First-principles data

PET-OMat-S+D3(BJ) (machine-learned potential) predicts that an ultrathin sheet of BiSbTe3 in P2_1/m, monoclinic (1 layer thick) has a cleavage energy of 0.39 J/m2.
PW91 gives a (010)-oriented surface of ordered In0.5Al0.5GaS3 in Cm, monoclinic (thickness t = 3.7 Å) a computed band gap of 1.52 eV.